Computed values

We ran ωB97M(2)//PBE0-D3(BJ) on the gas-phase reaction Ga(acac)3 + H2O → Ga(OH)(acac)2 + Hacac (acac: acetylacetonato) (remark: not checked against measurements) and found that its ΔH_rxn at 298 K is 63.8 kJ/mol.

We ran r2SCAN on r2SCAN+rVV10 geometries on the reaction Si-Si + H2O → Si-OH + H-Si of one molecule with one Si-Si bond in hydrogenated amorphous silicon, with 10% H (modelled as H12Si108) (at one 2.35 Å bond picked as typical, with the attacked Si bonded to 4 Si, and the leaving Si to 4 Si at angles of 98°, 100° and 102° to the bond) (remark: barely checked against measurements; a learned potential made the glass; other bonds change too; some cells of the glass have a lower form; probably about 0.2 eV too low, to judge by coupled cluster on molecules; the highest of 3 saddles) and found that its TS energy (relative to the isolated molecule and bare glass) is 2.22 eV.

We ran harmonic transition-state theory on optB88-vdW//rev-vdW-DF2 on CH₄* → CH₃* + H* on the Si-terminated tetragonal MoSi₂(112) surface (remark: the same calculation in rev-vdW-DF2 missed its lab check on barriers) and found that its log10 of the forward rate constant in s⁻¹ at 200 °C is -4.7, its log10 of the forward rate constant in s⁻¹ at 300 °C is -2.2, its log10 of the forward rate constant in s⁻¹ at 400 °C is -0.3, its log10 of the backward rate constant in site⁻¹ s⁻¹ at 300 °C and unit coverages is -6.6 and its log10 γ at 300 °C, γ = reaction probability per gas-surface collision is -13.1.

We ran HSE06 ΔSCF on r2SCAN+rVV10 geometries on an O atom (in a molecule with no bond to the surface; bonded to H and C; accepting an H bond from O, donating an H bond to O) of intact adsorbed hexafluoroacetylacetone (enol) on α-cristobalite SiO2(101) with 4.9 single silanols per nm² (coverage 0.61 per nm²) (remark: not checked against measurements) and found that its core-level O 1s binding-energy shift (relative to O bonded to H and C in gaseous Hhfac) is 0.09 eV.

When the gas-phase reaction Al(CH3CH(CH2)CH3)2(iPr-amd) → AlH(CH3CH(CH2)CH3)(iPr-amd) + CH3C(CH2)CH3 (iPr-amd: N,N'-diisopropylacetamidinate) is calculated with r2SCAN+rVV10//PBE0-D3(BJ) (remark: the same calculation in ωB97M-V missed its lab check on main-group barriers), the single-step activation enthalpy at 298 K is 170.0 kJ/mol.

When the gas-phase reaction AlCl2(NEt2) → AlHCl2 + EtN=CHMe is calculated with ωB97M-V//PBE0-D3(BJ) (remark: not checked against measurements; the saddle lies below the separated products), the single-step enthalpy barrier at 298 K is 139.4 kJ/mol, the ΔG‡ (298 K, 1 bar), one step is 142 kJ/mol, the ΔG‡ (500 K, 1 bar), one step is 143 kJ/mol and the ΔG‡ (700 K, 1 bar), one step is 143 kJ/mol.

We ran PBE0-D3(BJ)/SMD//B3LYP-D4 with 12 explicit outer waters on [Co(H₂O)₆]²⁺ + H₂NSO₃⁻ = [Co(H₂NSO₃)(H₂O)₅]⁺ + H₂O (aqueous) (ligand, in any protonation state: sulfamate) (remark: the same calculation in ωB97M-V/SMD missed its lab check; the method's mean absolute error on like measurements is 2.2 log units) and found that its log10 of the association constant at 25 °C is 4.3.

When gaseous AlEt2 (name: diethylaluminium) is calculated with ωB97M-V//ωB97X-D3(BJ), the cation relaxation energy (E_relaxed − E_neutral geometry) is -0.85 eV and the change in anion energy upon geometry optimization from the neutral structure is -0.24 eV.

When AlCpCl2 adsorbed on Al/Sc-terminated Al3Sc(111) is calculated with optB88-vdW//rev-vdW-DF2 (remark: the same calculation in rev-vdW-DF2 missed its lab check; some starts fell apart, so it may be short-lived), the adsorption energy, with more negative values meaning stronger binding is -2.04 eV and the ΔEf [Al(s), CH₄(g), HCl(g), H₂(g) reference] is 1.39 eV.

When YPdZn [Pnma] (r²SCAN meta-GGA geometry, axes labelled c, a, b from longest to shortest) is calculated with r2SCAN + spin-orbit coupling + Boltzmann transport with a constant mean free path (remark: the same calculation in r2SCAN missed its lab check; so anisotropic that a polycrystal's value can lie far from the mean), the 1/(e·abs(mean RH)) at 295 K is 2.82 ×10²² cm⁻³ and the μH/λ at 295 K (mean free path λ in nm) is 1.37 cm²/Vs.

When the reaction GeCl₂(CO)(g) → GeCl₂(g) + CO(g) is calculated with B2GP-PLYP-D3(BJ)//ωB97X-D3(BJ) (remark: not checked against measurements), the bond dissociation energy at 0 K is 0.14 eV.

We ran r2SCAN + transition-state theory with r2SCAN vibrations on atomic Si adsorbed on the Y-terminated (010) facet of YSi (structure type CrB) (non-reconstructed surface, lowest-γ termination) (remark: this method missed its lab check on pure metals' adatoms; this ideal face wouldn't be stable in equilibrium) and found that its log10 of the defect diffusivity perpendicular to [001] in cm²/s at 300 °C is -23.7.